First-principles data

compound  space group  functional  result
Ag3Ga2AlSe6  I-4  DFT (r2SCAN)  G 17.2 GPa; Young's modulus E 46.9 GPa; Poisson's coefficient ν 0.36; density 5.38 g/cm³; inverse volume compressibility 57.5 GPa; universal anisotropy factor AU 0.66
ZrFePt2  I4/mmm  DFT (r2SCAN)  magnetization 0.51 T; spin polarization at the Fermi level -30 %
rhombohedral lithium cadmium cobalt fluoride Li2CdCoF6  R3, No. 146  r²SCAN+U  m* of holes parallel to the (001) plane 49 m₀; mh* along c 50 m₀
FeIrO4  I41md  r²SCAN+U  Ir–O nearest-neighbor distance 1.93 angstrom; Fe–O nearest-neighbor distance 1.95 angstrom
tetragonal yttrium cobalt rhodium carbide YCoRh2C  P4/mmm, No. 123  DFT (r2SCAN)  4d-projected electron count per Y site in the occupied bands 2.0; mean energy of the filled yttrium 4d states measured from the Fermi level -3.24 eV; 3d-projected electron count per Co site in the occupied bands 7.8; mean energy of the filled cobalt 3d states measured from the Fermi level -1.98 eV; 4d-projected electron count per Rh site in the occupied bands 8.1; mean energy of the filled rhodium 4d states measured from the Fermi level -3.13 eV
hexagonal copper gold antimonide CuAuSb3  P-6c2, No. 188  DFT (r2SCAN)  shortest Au–Au distance 2.72 angstrom; shortest Cu–Cu distance 2.72 angstrom; Cu–Sb nearest-neighbor distance 2.72 angstrom
Sr3Y2BiCu3FeO12  Amm2  r²SCAN+U  calculated energy gap including spin-orbit interaction 0.29 eV
monoclinic FrAsCl6  C2/c, No. 15  r²SCAN+rVV10  effective mass of holes at an angle of 14° to [101] 1.9 m₀; effective mass of holes at an angle of 15° to [10−1] 4.4 m₀; hole eff. mass (b direction) 9.9 m₀
trigonal cesium rhodium cadmium hydride CsRhCdH6  P312, No. 149  DFT (r2SCAN)  ΔE_hull 0.0 meV/atom; cohesive energy Ec 2.58 eV atom⁻¹; density 4.37 g/cm³
CaRh4As3  P4/mmm  DFT (r2SCAN)  G 60.4 GPa; Young's modulus E 157 GPa; Poisson's coefficient ν 0.30; density 8.32 g/cm³; inverse volume compressibility 130 GPa; universal anisotropy factor AU 0.34
HfTi3Ru4  Pmmm  DFT (r2SCAN)  unscreened Drude plasma energy 4.56 eV; minimum unscreened plasma energy over polarizations 4.46 eV; energy of the lowest-lying plasmon 10.62 eV; fraction of incident sunlight absorbed by an opaque specimen 44 %; light transmittance τv of a 10 nm layer 11 %; spectral width of the hyperbolic regime 0.00 eV
CrCmO4Cl  C2/m  hybrid DFT (HSE06)  calculated bandgap 2.63 eV
hexagonal tungsten molybdenum manganese phosphide WMoMn2P4  P-6m2, No. 187  DFT (r2SCAN)  ρλ product along the least favorable axis 25.8 ×10⁻¹⁶ Ω m²
SrSnTe2  P4/mmm  r²SCAN+rVV10 shifted to the HSE06 gap  refractive index perpendicular to the c axis at 589 nm 4.09; index of refraction for c-polarized light (589 nm) 3.07
tetragonal barium iridium platinum germanide Ba2IrPt3Ge4  P-4m2, No. 115  DFT (r2SCAN)  Pt–Ge nearest-neighbor distance 2.54 angstrom; Ir–Ge nearest-neighbor distance 2.55 angstrom; Ba–Pt nearest-neighbor distance 3.40 angstrom
monoclinic C14H11NO  P21, No. 4  r²SCAN+rVV10  Bader volume averaged over C sites 10.9 Å^3; Bader volume averaged over H sites 6.4 Å^3; Bader volume averaged over O sites 17.2 Å^3; Bader volume averaged over N sites 17.1 Å^3
monoclinic Sr6IrZn intermetallic  C2/m, No. 12  r²SCAN+rVV10  volume-normalised absorption cross-section of a small spherical particle in water over 400–700 nm 49 μm²/μm³; volume-normalised absorption cross-section of a small spherical particle in water over 700–1350 nm 8.0 μm²/μm³
monoclinic PtSe2Br2  C2/m, No. 12  r²SCAN+rVV10  in-plane me* 1.2 m₀; m*_DOS (electrons) 5.9 m₀; effective conduction band density of states (300 K) 3.6e+20 per cm³; splitting between the lowest and second-lowest conduction bands 0.16 eV; hole effective mass 0.73 m₀; in-plane hole effective mass 0.50 m₀
Y2HfIr3  P4/mmm  DFT (r2SCAN)  calculated bandgap 0.00 eV
Sr2CaGeO  P4/mmm  DFT (r2SCAN)  calculated bandgap 0.00 eV
tetragonal Zr6NbAu intermetallic  I4/mmm, No. 139  DFT (r2SCAN)  bulk modulus K 108 GPa
orthorhombic rubidium cerium manganese telluride RbCeMnTe3  Cmcm, No. 63  r²SCAN+rVV10 shifted to the HSE06 gap  calculated onset–gap separation (E_onset − E_gap) 0.13 eV; direct absorption onset at α = 10 μm⁻¹ 3.61 eV; absorption coefficient at 589 nm from direct transitions 0.00 per μm; photovoltaic efficiency limit of a 0.5 μm film from direct optical transitions 6.3 %
Mg2HfZrRh4  P4/mmm  DFT (r2SCAN)  R at λ = 450 nm 43 %; R at λ = 550 nm 38 %; R at λ = 633 nm 51 %; R at λ = 650 nm 57 %
tetragonal silver indium aluminum selenide Ag2InAlSe4  I-4, No. 82  r²SCAN+rVV10  E(VB) − E(VB−1) 0.11 eV
monoclinic lanthanum platinum fluoride LaPtF7  P21/c, No. 14  r²SCAN shifted to the HSE06 gap  refractive index at 589 nm for light polarized along b 1.62; refractive index at 589 nm approximately along c* 1.62; index of refraction at 589 nm along a principal axis tilted 7° from a 1.63
rhombohedral cerium plutonium nitride CePuN2  R-3m, No. 166  hybrid DFT (HSE06)  calculated bandgap 0.00 eV
orthorhombic Tl2MnF5·H2O  Cmcm, No. 63  r²SCAN+U+rVV10 shifted to the HSE06 gap  refractive index for 589 nm light polarised parallel to the a-axis 1.81; refractive index at 589 nm for light polarized along b 1.81; index of refraction for c-polarized light (589 nm) 1.75
monoclinic lanthanum palladium gold boride La2Pd6AuB  C2/m, No. 12  DFT (r2SCAN)  density of states at the Fermi level 0.27 per eV per atom
monoclinic europium lutetium fluoride EuLu2F8  C2/m, No. 12  DFT (r2SCAN)  out-of-plane (⊥ ab) electron effective mass m* 0.56 m₀; effective mass of electrons along the crystallographic a axis 0.61 m₀; electron mass parallel to the b-axis 0.62 m₀
Li2BaSi  Pmmn  DFT (r2SCAN)  Ba quadrupolar coupling constant CQ (absolute value) 19.6 MHz; maximum barium nuclear quadrupole resonance (NQR) frequency 10.2 MHz; principal EFG component Vzz at the Si site 1.72 ×10²¹ V/m²; Si quadrupolar asymmetry parameter ηQ 0.06
Na2Ba(SeO3)2  P-1  DFT (r2SCAN)  hole effective mass mh* at 27° from the b* axis 3.9 m₀; effective hole mass along a direction 10° from the a axis 4.8 m₀; effective mass of holes at an angle of 10° to [1−1−1] 6.9 m₀
InSe  C2/m  r²SCAN+rVV10  5s-projected electron count per In site in the occupied bands 1.1; centre of gravity of the occupied In 5s states with respect to the top of the valence band -5.05 eV; 5p-projected electron count per In site in the occupied bands 1.6; 4p-projected electron count per Se site in the occupied bands 4.5; centre of gravity of the occupied Se 4p states with respect to the top of the valence band -2.24 eV